Computed values

compound & symmetry & system & experiment & functional & result \\
\hline
hcp ruthenium & P63/mmc, No. 194 & +2.25% shear, axes [0001] and [1-100] & - & PBEsol & density of states N(E) averaged over approximately E_F ± 0.2 eV 0.779 states/eV per atom; Fermi-surface average of v_F 6.983 10⁵ m/s; strain energy E_s 4.271 meV/atom; shear stress τ 4.579 GPa \\
VIrSi2 & Pmc21, No. 26 & under biaxial strain of -2% in the (001) plane & - & r²SCAN & density of states N(E) averaged over approximately E_F ± 0.2 eV 0.433 states/eV per atom; strain energy E_s 10.71 meV/atom; mean in-plane stress (negative in compression) -6.286 GPa \\
In4S3Te3 & C2/m & - & - & optB88-vdW & density of states N(E) averaged over approximately E_F ± 0.2 eV 0.169 states/eV per atom \\
PbCr2GeO6 & P4mm, No. 99 & - & - & LDA & density of states N(E) averaged over approximately E_F ± 0.2 eV 0.412 states/eV per atom; spin polarisation near the Fermi level 99.42 %; maximum site-projected spin moment 1.586 μB \\
CoAl3 & P4/mmm, No. 123 & - & - & PBE & density of states N(E) averaged over approximately E_F ± 0.2 eV 0.454 states/eV per atom; Fermi-surface average of v_F 5.760 10⁵ m/s; shear modulus (VRH average) 28.42 GPa; Hill Young's modulus E_H 78.28 GPa; elastic modulus C11 211.3 GPa; elastic modulus C12 70.98 GPa \\
Ti2SiGe & C2/m, No. 12 & under biaxial strain of -1.2% in the (010) plane & - & RPBE & density of states N(E) averaged over approximately E_F ± 0.2 eV 0.500 states/eV per atom \\
Ta2GeSn & P3m1, No. 156 & - & - & PBEsol & density of states N(E) averaged over approximately E_F ± 0.2 eV 1.314 states/eV per atom; Fermi-surface average of v_F 3.180 10⁵ m/s \\
Mo & Im-3m & - & - & LDA & density of states N(E) averaged over approximately E_F ± 0.2 eV 0.638 states/eV per atom; Fermi-surface average of v_F 7.756 10⁵ m/s \\
Sr2NbTiO6 & P4/mmm, No. 123 & - & - & rev-vdW-DF2 & density of states N(E) averaged over approximately E_F ± 0.2 eV 0.197 states/eV per atom \\
bismuth manganite (BiMnO3) & P4mm, No. 99 & - & BiMnO3 (monoclinic perovskite, C2): ordered moment 3.2 μB (for Mn, 20 K, neutron powder diffraction) & PBE & density of states N(E) averaged over approximately E_F ± 0.2 eV 0.153 states/eV per atom; spin polarisation near the Fermi level 81.85 %; maximum site-projected spin moment 3.203 μB \\
Ti2SSe2Te & - & isolated sheet & - & PBE & density of states N(E) averaged over approximately E_F ± 0.2 eV 0.318 states/eV per atom \\
CrTi3ZrN5 & I4mm, No. 107 & - & - & AM05 & density of states N(E) averaged over approximately E_F ± 0.2 eV 0.373 states/eV per atom; spin polarisation near the Fermi level -10.10 %; maximum site-projected spin moment 2.354 μB \\
HfZr3C4 & C2/m, No. 12 & under biaxial strain of -1.5% in the (010) plane & - & PBEsol & density of states N(E) averaged over approximately E_F ± 0.2 eV 0.147 states/eV per atom \\
face-centered cubic nickel & - & - & ordered moment 0.6 μB (fcc, for Ni, 0 K, neutron diffraction) & LDA (VWN) & density of states N(E) averaged over approximately E_F ± 0.2 eV 1.697 states/eV per atom; Fermi-surface average of v_F 2.816 10⁵ m/s; spin polarisation near the Fermi level -78.82 %; maximum site-projected spin moment 0.605 μB \\
LiRhIn2 & Fm-3m, No. 225 & - & - & rSCAN & density of states N(E) averaged over approximately E_F ± 0.2 eV 0.353 states/eV per atom; Fermi-surface average of v_F 9.489 10⁵ m/s \\
InGaAsSb & R3m, No. 160 & -4.5% biaxial (0001) strain at constant perpendicular cell length & - & PBE & density of states N(E) averaged over approximately E_F ± 0.2 eV 0.136 states/eV per atom; strain energy E_s 43.47 meV/atom; mean in-plane stress (negative in compression) -5.583 GPa \\